r2SCAN meta-GGA predicts that an O atom (bonded to 1 In, 1 Ga and 1 Zn; 2.71 Å from the defect) at interstitial H (charge +1; as a hydroxyl; nearest metals Ga at 2.4 Å, In at 2.6 Å, In at 2.8 Å, Zn at 2.9 Å and Ga at 3.1 Å) in amorphous InGaZnO4 generated with a cooling rate of 270 K/ps (remark: such values missed their lab check; a learned potential made the glass) has a ¹⁷O NMR quadrupolar coupling parameter C_Q of 5.87 MHz and an electric field gradient asymmetry parameter of 0.66.